Relaxed structures from a DFT study of Co substituting for Ni at the Σ9 (221)[1-10] symmetric tilt grain boundary in CsCl-type NiAl

They can include metastable forms and reference structures, such as a clean host or a free molecule. Learned potentials proposed many of the starting structures, and made any amorphous part.

A slab (84 Al, 1 Co and 83 Ni atoms, net moment 1.7 μB), relaxed in r2SCAN with the first 21 atoms held:
168
Lattice="6.075 6.075 0 -6.075 6.075 0 0 0 39.63" pbc="T T F"
Ni -2.024 4.349 16.581
Ni 2.026 4.349 16.581
Ni 0.001 10.424 16.581
Ni -4.049 5.957 16.733
Ni 0.001 5.957 16.733
Ni 4.051 5.957 16.733
Al -2.024 2.251 17.849
Al 2.026 2.251 17.849
Al 0.001 8.326 17.849
Al 0.001 0.313 17.891
Al -2.024 6.388 17.891
Al 2.026 6.388 17.891
Al -4.049 4.27 18.435
Al 0.001 4.27 18.435
Al 4.051 4.27 18.435
Ni 0.001 2.087 19.417
Ni -2.024 8.162 19.417
Ni 2.026 8.162 19.417
Ni -4.049 6.499 19.472
Ni 0.001 6.499 19.472
Ni 4.051 6.499 19.472
Al 0.003 0.61 6.497
Al -2.022 6.685 6.497
Al 2.028 6.685 6.497
Ni -4.047 8.02 7.014
Ni 0.003 8.02 7.014
Ni 4.053 8.02 7.014
Al 0.002 3.304 7.236
Al -2.023 9.379 7.236
Al 2.027 9.379 7.236
Ni -2.023 4.577 7.861
Ni 2.027 4.577 7.86
Ni 0.002 10.652 7.861
Al -4.048 5.936 8.209
Al 0.002 5.936 8.209
Al 4.051 5.936 8.209
Ni 0.002 1.225 8.837
Ni -2.023 7.3 8.837
Ni 2.027 7.3 8.837
Al -2.024 2.574 9.284
Al 2.026 2.574 9.284
Al 0.001 8.649 9.284
Ni 0.001 3.94 9.694
Ni -2.024 10.015 9.694
Ni 2.026 10.015 9.694
Al -2.024 5.277 10.211
Al 2.026 5.277 10.211
Al 0.001 11.352 10.211
Ni -4.049 6.618 10.672
Ni 0.001 6.618 10.672
Ni 4.051 6.618 10.672
Al 0.001 1.907 11.177
Al -2.024 7.982 11.177
Al 2.026 7.982 11.177
Ni -2.024 3.257 11.645
Ni 2.026 3.257 11.645
Ni 0.001 9.332 11.645
Al -4.049 4.591 12.102
Al 0.001 4.591 12.102
Al 4.051 4.591 12.102
Ni -2.025 5.954 12.624
Ni 2.025 5.954 12.624
Ni 0 12.028 12.623
Al -4.05 7.306 13.047
Al 0 7.306 13.047
Al 4.05 7.306 13.047
Ni 0 2.539 13.568
Ni -2.025 8.614 13.568
Ni 2.025 8.614 13.568
Al -2.025 3.953 14.038
Al 2.025 3.953 14.038
Al 0 10.028 14.038
Ni -4.051 5.316 14.409
Ni -0.001 5.316 14.409
Ni 4.049 5.316 14.409
Al 0 0.491 15.147
Al -2.025 6.566 15.147
Al 2.025 6.566 15.147
Ni -4.051 8.033 15.359
Ni -0.001 8.033 15.359
Ni 4.049 8.033 15.359
Al 0.001 3.279 15.898
Al -2.024 9.354 15.898
Al 2.026 9.354 15.898
Al -2.024 5.572 20.413
Al 2.026 5.572 20.413
Al 0.001 11.647 20.413
Al -2.025 2.721 20.873
Al 2.025 2.721 20.873
Ni -4.051 4.19 20.868
Ni -0.001 4.189 20.868
Ni 4.05 4.189 20.868
Al 0 8.796 20.874
Ni -0.001 1.577 21.797
Ni -2.026 7.653 21.796
Ni 2.025 7.653 21.797
Al -4.049 6.25 22.136
Al 0 6.249 22.137
Al 4.05 6.25 22.136
Ni -2.025 4.799 22.664
Ni 2.025 4.799 22.664
Ni 0 10.877 22.664
Al 0 3.512 23.168
Al -2.024 9.587 23.168
Al 2.024 9.587 23.169
Ni -2.026 2.154 23.575
Ni 2.025 2.154 23.575
Ni -0.001 8.228 23.572
Al -0.001 0.793 24.091
Al -2.026 6.866 24.089
Al 2.024 6.866 24.089
Ni -4.053 5.532 24.54
Ni -0.001 5.53 24.542
Ni 4.05 5.532 24.541
Al -2.028 4.178 25.046
Al 2.025 4.178 25.046
Al -0.001 10.253 25.046
Ni -0.001 2.827 25.522
Ni -2.023 8.897 25.523
Ni 2.021 8.898 25.523
Al -4.053 7.561 25.978
Al -0.002 7.559 25.972
Al 4.049 7.561 25.978
Ni -0.002 0.129 26.498
Ni -2.027 6.202 26.496
Ni 2.024 6.202 26.496
Al -4.054 4.857 26.922
Al -0.003 4.858 26.924
Al 4.049 4.857 26.922
Ni -2.026 3.551 27.436
Ni 2.021 3.55 27.436
Ni -0.002 9.616 27.433
Al -0.003 2.132 27.892
Al -2.031 8.197 27.889
Al 2.025 8.197 27.89
Ni -4.059 6.837 28.305
Ni -0.003 6.836 28.303
Ni 4.054 6.836 28.305
Al -2.051 5.577 29.055
Al 2.046 5.577 29.055
Al -0.002 11.652 29.061
Ni -4.057 4.11 29.23
Ni 4.054 4.111 29.23
Ni -0.001 4.144 29.252
Al -2.03 2.799 29.754
Al 2.026 2.799 29.754
Al -0.002 8.876 29.757
Ni -0.002 1.709 30.367
Ni -2.013 7.769 30.369
Ni 2.009 7.769 30.37
Co -0.001 6.11 30.636
Ni -4.052 6.186 30.621
Ni 4.05 6.186 30.621
Al -0.002 3.731 31.726
Al -2.024 9.838 31.684
Al 2.02 9.837 31.684
Al -0.001 12.039 31.93
Al -2.042 5.99 31.979
Al 2.04 5.992 31.981
Al -4.062 7.873 32.312
Al -0.002 7.875 32.305
Al 4.06 7.873 32.312
Ni -2.043 3.991 33.124
Ni 2.039 3.991 33.123
Ni -4.065 5.564 33.137
Ni -0.001 5.563 33.145
Ni 4.065 5.565 33.138
Ni -0.002 10.073 33.124

A slab (84 Al, 1 Co and 83 Ni atoms, net moment 1.9 μB), relaxed in r2SCAN with the first 21 atoms held:
168
Lattice="6.075 6.075 0 -6.075 6.075 0 0 0 39.63" pbc="T T F"
Ni -2.024 4.349 16.581
Ni 2.026 4.349 16.581
Ni 0.001 10.424 16.581
Ni -4.049 5.957 16.733
Ni 0.001 5.957 16.733
Ni 4.051 5.957 16.733
Al -2.024 2.251 17.849
Al 2.026 2.251 17.849
Al 0.001 8.326 17.849
Al 0.001 0.313 17.891
Al -2.024 6.388 17.891
Al 2.026 6.388 17.891
Al -4.049 4.27 18.435
Al 0.001 4.27 18.435
Al 4.051 4.27 18.435
Ni 0.001 2.087 19.417
Ni -2.024 8.162 19.417
Ni 2.026 8.162 19.417
Ni -4.049 6.499 19.472
Ni 0.001 6.499 19.472
Ni 4.051 6.499 19.472
Co -4.049 5.452 6.136
Al -0.072 0.637 6.412
Al -1.951 6.711 6.412
Al 2.026 6.63 6.483
Ni -4.049 7.937 6.995
Ni 0.009 7.988 7.006
Ni 4.044 7.989 7.006
Al -0.003 3.28 7.25
Al 2.025 9.3 7.256
Al -2.021 9.354 7.25
Ni 2.026 4.544 7.845
Ni -2.08 4.598 7.8
Ni 0.057 10.673 7.8
Al -0.004 5.915 8.2
Al 4.054 5.915 8.2
Al -4.05 5.991 8.425
Ni -0.024 1.231 8.82
Ni -2 7.306 8.82
Ni 2.025 7.293 8.819
Al -2.037 2.59 9.269
Al 2.025 2.571 9.283
Al 0.011 8.664 9.269
Ni -0.014 3.937 9.68
Ni -2.011 10.012 9.68
Ni 2.025 10.005 9.732
Al -2.022 5.278 10.211
Al 2.025 5.26 10.199
Al -0.004 11.353 10.211
Ni 0.005 6.617 10.647
Ni 4.045 6.617 10.646
Ni -4.05 6.639 10.754
Al -0.009 1.911 11.17
Al -2.017 7.986 11.17
Al 2.025 7.969 11.174
Ni -2.029 3.256 11.641
Ni 0.004 9.331 11.641
Ni 2.025 3.246 11.664
Al -4.05 4.584 12.118
Al -0.003 4.591 12.095
Al 4.052 4.591 12.095
Ni 2.024 5.942 12.613
Ni -2.031 5.957 12.627
Ni 0.004 12.033 12.627
Al 0.001 7.302 13.037
Al 4.048 7.302 13.037
Al -4.05 7.312 13.081
Ni -0.007 2.543 13.569
Ni -2.019 8.617 13.569
Ni 2.024 8.607 13.568
Al -2.026 3.952 14.036
Al 2.025 3.955 14.041
Al 0.001 10.027 14.036
Ni -4.051 5.307 14.422
Ni -0.007 5.318 14.404
Ni 4.054 5.319 14.403
Al 0 0.492 15.149
Al -2.026 6.567 15.149
Al 2.025 6.562 15.144
Ni -4.051 8.04 15.369
Ni -0.001 8.031 15.354
Ni 4.049 8.031 15.354
Al -0.001 3.282 15.898
Al 2.026 9.346 15.901
Al -2.023 9.357 15.898
Al -2.025 5.568 20.413
Al 2.026 5.574 20.41
Al 0.002 11.643 20.413
Al -2.023 2.72 20.874
Al 2.025 2.72 20.873
Ni -4.051 4.186 20.871
Ni 0.001 4.189 20.866
Ni 4.048 4.189 20.866
Al -0.002 8.795 20.874
Ni 0.005 1.573 21.795
Ni -2.031 7.648 21.795
Ni 2.025 7.656 21.797
Al -4.05 6.242 22.143
Al 4.052 6.25 22.132
Al -0.001 6.25 22.132
Ni -2.026 4.797 22.666
Ni 2.025 4.801 22.656
Ni 0.001 10.871 22.665
Al 0.001 3.509 23.164
Al -2.025 9.584 23.164
Al 2.025 9.586 23.178
Ni -2.021 2.152 23.571
Ni 2.025 2.151 23.573
Ni -0.005 8.227 23.572
Al 0.004 0.787 24.091
Al -2.03 6.862 24.091
Al 2.025 6.87 24.088
Ni -0.002 5.533 24.527
Ni 4.051 5.533 24.527
Ni -4.051 5.526 24.563
Al -2.025 4.172 25.05
Al 2.024 4.184 25.03
Al -0.001 10.247 25.05
Ni 0.009 2.821 25.516
Ni -2.035 8.896 25.515
Ni 2.025 8.895 25.543
Al -4.051 7.554 25.994
Al -0.007 7.561 25.97
Al 4.055 7.561 25.97
Ni 0.009 0.119 26.501
Ni -2.034 6.194 26.501
Ni 2.025 6.215 26.492
Al -0.005 4.858 26.904
Al 4.053 4.858 26.904
Al -4.051 4.846 26.95
Ni -2.023 3.538 27.444
Ni 2.024 3.57 27.395
Ni -0.004 9.614 27.444
Al 0.005 2.117 27.885
Al -2.033 8.192 27.885
Al 2.023 8.201 27.915
Ni -0.01 6.829 28.281
Ni 4.058 6.829 28.28
Ni -4.051 6.808 28.357
Al -2.026 5.569 29.064
Al 2.024 5.601 29.05
Al -0.001 11.644 29.064
Ni -0.008 4.121 29.21
Ni 4.058 4.122 29.21
Ni -4.05 4.112 29.276
Al 2.024 2.839 29.663
Al -2.011 2.777 29.763
Al -0.016 8.852 29.763
Ni 0.05 1.69 30.377
Ni -2.076 7.764 30.376
Ni 2.024 7.825 30.419
Ni 0.001 6.201 30.595
Ni 4.05 6.201 30.594
Ni -4.049 6.12 30.732
Al 0.033 3.783 31.636
Al -2.057 9.857 31.637
Al 2.026 9.924 31.84
Al -2.022 5.889 31.924
Al 2.026 5.957 31.902
Al -0.003 11.963 31.921
Al -4.05 7.969 32.137
Al 0.028 7.847 32.306
Al 4.021 7.847 32.306
Ni -1.856 3.92 33.114
Ni 2.025 4.005 33.119
Ni 0.021 5.558 33.12
Ni 4.03 5.558 33.121
Ni -0.168 9.995 33.114

A slab (84 Al and 84 Ni atoms), relaxed in r2SCAN with the first 21 atoms held:
168
Lattice="6.075 6.075 0 -6.075 6.075 0 0 0 39.63" pbc="T T F"
Ni -2.024 4.349 16.581
Ni 2.026 4.349 16.581
Ni 0.001 10.424 16.581
Ni -4.049 5.957 16.733
Ni 0.001 5.957 16.733
Ni 4.051 5.957 16.733
Al -2.024 2.251 17.849
Al 2.026 2.251 17.849
Al 0.001 8.326 17.849
Al 0.001 0.313 17.891
Al -2.024 6.388 17.891
Al 2.026 6.388 17.891
Al -4.049 4.27 18.435
Al 0.001 4.27 18.435
Al 4.051 4.27 18.435
Ni 0.001 2.087 19.417
Ni -2.024 8.162 19.417
Ni 2.026 8.162 19.417
Ni -4.049 6.499 19.472
Ni 0.001 6.499 19.472
Ni 4.051 6.499 19.472
Ni -4.048 5.463 6.203
Al -0.003 0.602 6.428
Al -2.019 6.677 6.428
Al 2.026 6.647 6.483
Ni -4.048 7.989 7.005
Ni -0.004 7.992 7.006
Ni 4.057 7.992 7.005
Al 0.003 3.283 7.246
Al 2.026 9.346 7.215
Al -2.025 9.358 7.246
Ni -2.048 4.578 7.823
Ni 2.027 4.552 7.841
Ni 0.025 10.653 7.823
Al -0.004 5.921 8.195
Al 4.055 5.921 8.195
Al -4.05 5.984 8.396
Ni -0.028 1.237 8.824
Ni -1.995 7.312 8.824
Ni 2.026 7.302 8.815
Al -2.039 2.586 9.273
Al 2.025 2.573 9.284
Al 0.014 8.661 9.273
Ni -0.014 3.94 9.682
Ni -2.01 10.015 9.682
Ni 2.025 9.998 9.73
Al -2.024 5.279 10.209
Al 2.025 5.268 10.195
Al -0.001 11.354 10.209
Ni 4.048 6.617 10.65
Ni -4.049 6.635 10.735
Ni 0.003 6.617 10.651
Al -0.007 1.911 11.172
Al -2.018 7.986 11.172
Al 2.025 7.969 11.174
Ni -2.032 3.257 11.644
Ni 0.007 9.332 11.645
Ni 2.025 3.253 11.652
Al -4.05 4.587 12.116
Al -0.003 4.591 12.096
Al 4.053 4.591 12.096
Ni 2.024 5.944 12.612
Ni -2.029 5.957 12.625
Ni 0.003 12.032 12.625
Al 0.002 7.301 13.04
Al 4.049 7.302 13.039
Al -4.05 7.314 13.072
Ni -0.007 2.543 13.569
Ni -2.018 8.617 13.569
Ni 2.025 8.608 13.569
Al -2.026 3.953 14.038
Al 2.025 3.954 14.038
Al 0.001 10.028 14.038
Ni -4.051 5.311 14.419
Ni -0.005 5.316 14.406
Ni 4.053 5.317 14.405
Al 0 0.492 15.148
Al -2.025 6.567 15.148
Al 2.025 6.562 15.145
Ni -4.051 8.038 15.367
Ni 0 8.031 15.356
Ni 4.048 8.031 15.355
Al -0.001 3.281 15.898
Al 2.026 9.348 15.9
Al -2.023 9.356 15.898
Al -2.026 5.57 20.413
Al 2.026 5.576 20.411
Al 0.002 11.645 20.413
Al -2.023 2.722 20.874
Al 2.025 2.722 20.872
Ni -4.051 4.187 20.871
Ni 0 4.191 20.866
Ni 4.048 4.191 20.866
Al -0.002 8.797 20.874
Ni 0.004 1.576 21.796
Ni -2.031 7.651 21.796
Ni 2.025 7.659 21.799
Al -4.05 6.245 22.144
Al -0.001 6.253 22.132
Al 4.051 6.252 22.132
Ni -2.026 4.8 22.666
Ni 2.024 4.805 22.657
Ni 0.001 10.874 22.666
Al 0 3.512 23.165
Al -2.026 9.587 23.165
Al 2.025 9.588 23.179
Ni -2.021 2.155 23.572
Ni 2.024 2.154 23.574
Ni -0.005 8.23 23.572
Al 0.004 0.79 24.092
Al -2.03 6.865 24.092
Al 2.024 6.874 24.088
Ni -0.002 5.536 24.528
Ni 4.05 5.536 24.528
Ni -4.051 5.53 24.563
Al 2.024 4.188 25.031
Al -0.001 10.25 25.05
Al -2.026 4.176 25.05
Ni 0.008 2.824 25.517
Ni -2.035 8.9 25.516
Ni 2.024 8.899 25.543
Al -4.051 7.557 25.995
Al -0.008 7.564 25.971
Al 4.055 7.564 25.971
Ni 0.009 0.123 26.502
Ni -2.035 6.197 26.502
Ni 2.024 6.218 26.493
Al -0.005 4.861 26.905
Al 4.052 4.861 26.905
Al -4.052 4.85 26.95
Ni -2.024 3.542 27.444
Ni 2.024 3.573 27.396
Ni -0.004 9.618 27.444
Al 0.004 2.121 27.886
Al -2.033 8.196 27.886
Al 2.023 8.205 27.916
Ni -0.01 6.833 28.281
Ni 4.057 6.833 28.28
Ni -4.052 6.812 28.358
Al -2.026 5.573 29.064
Al 2.023 5.605 29.052
Al -0.002 11.648 29.064
Ni -0.009 4.126 29.211
Ni 4.058 4.126 29.211
Ni -4.051 4.117 29.276
Al 2.024 2.843 29.664
Al -2.012 2.781 29.763
Al -0.016 8.856 29.763
Ni 0.048 1.695 30.378
Ni -2.076 7.769 30.377
Ni 2.023 7.83 30.421
Ni 0 6.206 30.595
Ni 4.048 6.206 30.595
Ni -4.05 6.125 30.733
Al 0.031 3.788 31.638
Al -2.058 9.862 31.638
Al 2.025 9.929 31.84
Al -2.022 5.895 31.924
Al 2.025 5.962 31.904
Al -0.004 11.968 31.922
Al -4.051 7.974 32.138
Al 0.028 7.852 32.307
Al 4.019 7.852 32.307
Ni -1.858 3.925 33.115
Ni 2.024 4.009 33.12
Ni 0.02 5.563 33.121
Ni 4.03 5.563 33.122
Ni -0.167 10.001 33.114
